DFT results

## amorphous indium gallium zinc oxide with an atomic ratio of In:Ga:Zn = 1:1:4, Zn atom (bonded to 4 O; 2.47 Å from the defect) at interstitial H (charge -1; as a hydroxyl; nearest metals Zn at 2.5 Å, In at 2.5 Å, Zn at 2.6 Å, Zn at 2.6 Å and In at 2.7 Å)
HSE06 on r²SCAN geometries results
remark: such values missed their lab check; a learned potential made the glass; it may ionize in a larger cell; metals trap two of the electrons, and in HSE06 such forms are almost never as stable as charge +1; includes a lasting rearrangement of the glass
quadrupole coupling C_Q of ⁶⁷Zn: 37.0 MHz

## amorphous indium gallium zinc oxide with an atomic ratio of In:Ga:Zn = 1:1:2, Zn atom (bonded to 4 O at 1.96 to 2.00 Å), pristine structure from quench run 3
DFT (r2SCAN) results
remark: such values missed their lab check; a learned potential made the glass
quadrupole coupling C_Q of ⁶⁷Zn: -15.8 MHz
field-gradient asymmetry η: 0.56

## amorphous InGaZnO4, Zn atom (bonded to 4 O at 1.87 to 2.13 Å), defect-free, quenched sample 8
r²SCAN with semicore states results
remark: such values missed their lab check; a learned potential made the glass
quadrupole coupling C_Q of ⁶⁷Zn: 29.9 MHz

## amorphous indium gallium zinc oxide with an atomic ratio of In:Ga:Zn = 1:3:2, Zn atom (bonded to 4 O; 2.93 Å from the defect) at interstitial H (charge -1; as H on metal; nearest metals In at 1.8 Å, Zn at 2.2 Å, Zn at 2.9 Å, Zn at 2.9 Å and Ga at 3.1 Å)
HSE06 on r²SCAN geometries results
remark: such values missed their lab check; a learned potential made the glass; usually not the lowest form at this charge; includes a lasting rearrangement of the glass
quadrupole coupling C_Q of ⁶⁷Zn: 19.2 MHz

## amorphous Ga-Zn oxide (Ga:Zn = 1:5), Zn atom (bonded to 4 O; 3.78 Å from the defect) at interstitial H (charge -1; as H on metal; nearest metals Zn at 1.7 Å, Zn at 1.8 Å, Zn at 2.6 Å, Zn at 3.3 Å and Zn at 3.3 Å)
DFT (r2SCAN) results
remark: such values missed their lab check; a learned potential made the glass; usually not the lowest form at this charge
quadrupole coupling C_Q of ⁶⁷Zn: 21.7 MHz
field-gradient asymmetry η: 0.30

## amorphous In-Zn mixed oxide with a molar In-to-Zn ratio of 1:5, Zn atom (bonded to 4 O; 3.44 Å from the defect) at an O vacancy holding one H (charge -1; as H on metal; the missing O was bonded to 4 Zn; nearest metals Zn at 1.8 Å, Zn at 1.9 Å, Zn at 2.2 Å, Zn at 2.8 Å and Zn at 3.4 Å)
DFT (r2SCAN) results
remark: such values missed their lab check; a learned potential made the glass; it may ionize in a larger cell; metals trap two of the electrons, and in HSE06 such forms are almost never as stable as charge +1
quadrupole coupling C_Q of ⁶⁷Zn: 22.4 MHz
field-gradient asymmetry η: 0.60

## amorphous Ga-Zn mixed oxide with a molar Ga-to-Zn ratio of 1:1, Zn atom (bonded to 4 O; 3.64 Å from the defect) at an O vacancy holding two H (charge +2; as one H on metal and a hydroxyl; the missing O was bonded to 2 Ga and 1 Zn; nearest metals Ga at 1.7 Å, Ga at 2.1 Å, Zn at 2.2 Å, Zn at 3.3 Å and Zn at 3.5 Å)
HSE06 on r²SCAN geometries results
remark: such values missed their lab check; a learned potential made the glass
quadrupole coupling C_Q of ⁶⁷Zn: 23.0 MHz

## amorphous In-Ga-Zn oxide (In:Ga:Zn = 1:2:1), Zn atom (bonded to 5 O; to 4 O without the defect; 3.95 Å from the defect) at an O vacancy holding two H (charge 0; as two H on metals; the missing O was bonded to 1 In, 2 Ga and 1 Zn; nearest metals Zn at 1.9 Å, Ga at 2.0 Å, In at 2.2 Å, Ga at 3.0 Å and Ga at 3.2 Å)
HSE06 on r²SCAN geometries results
remark: such values missed their lab check; a learned potential made the glass; includes a lasting rearrangement of the glass
quadrupole coupling C_Q of ⁶⁷Zn: -20.5 MHz

## amorphous In-Ga-Zn oxide (In:Ga:Zn = 1:3:6), Zn atom (bonded to 3 O and 1 H; to 4 O without the defect; 1.69 Å from the defect) at interstitial H (charge -1; as H on metal; nearest metals Zn at 1.6 Å, Zn at 1.7 Å, Ga at 2.3 Å, Zn at 2.9 Å and Zn at 3.0 Å)
LAK on r²SCAN geometries results
remark: such values missed their lab check; a learned potential made the glass; usually not the lowest form at this charge; the sign means little, as η is near 1
quadrupole coupling C_Q of ⁶⁷Zn: 18.8 MHz

## amorphous indium gallium zinc oxide with an atomic ratio of In:Ga:Zn = 3:1:2, Zn atom (bonded to 4 O; 2.90 Å from the defect) at an O vacancy (charge +2; the missing O was bonded to 3 In and 1 Zn; nearest metals In at 2.4 Å, In at 2.4 Å, In at 2.4 Å, Zn at 2.9 Å and In at 3.2 Å)
LAK on r²SCAN geometries results
remark: such values missed their lab check; a learned potential made the glass
quadrupole coupling C_Q of ⁶⁷Zn: -23.5 MHz

## amorphous In-Zn mixed oxide with a molar In-to-Zn ratio of 1:3, Zn atom (bonded to 5 O; 3.44 Å from the defect) at interstitial H (charge +1; as a hydroxyl; nearest metals Zn at 2.5 Å, Zn at 2.5 Å, Zn at 2.6 Å, Zn at 2.6 Å and Zn at 2.6 Å)
HSE06 on r²SCAN geometries results
remark: such values missed their lab check; a learned potential made the glass; includes a lasting rearrangement of the glass
quadrupole coupling C_Q of ⁶⁷Zn: 18.8 MHz

## amorphous indium gallium zinc oxide with an atomic ratio of In:Ga:Zn = 2:1:1, Zn atom (bonded to 5 O at 1.85 to 2.49 Å), pristine structure from quench run 7
r²SCAN with semicore states results
remark: such values missed their lab check; a learned potential made the glass
quadrupole coupling C_Q of ⁶⁷Zn: -37.8 MHz